| formula | space group | system | method | remark | result |
|---|---|---|---|---|---|
| PtAuAg2Zn4 | Pmmm, #47 | - | PET-OMat-S (machine-learned potential) | doubtful: it relaxed to a cell whose proportions differ from the given one's by over 8%; without LO-TO splitting | highest phonon wavenumber at q = 0 (without LO–TO splitting) 170 cm⁻¹ |
| SnSSe | - | nanosheet | PW91 | - | theoretical VBM–CBM gap 0.93 eV |
| Sc4In3N7 | R-3m, #166 | R-3m order with 43% unlike pairs | r2SCAN meta-GGA | doubtful: it includes the strain energy of another functional's geometry | energy measured from that of the R-3m ordering with an unlike-pair fraction of 14% 15.98 meV per atom |
| MnSnF4 | C2/c | - | PBE+U | - | lattice parameter a 11.82 Å; unit-cell edge length b 5.249 Å; c 14.00 Å; conventional unit-cell parameter β 99.00 degrees |